Simulation summary

According to r²SCAN, Tl2F5 [C2/c, No. 15] has a mean atomic volume of 13.9 Å3/atom.

According to r²SCAN, AgHgPO4 [Fdd2, No. 43] has a mean atomic volume of 13.7 Å3/atom.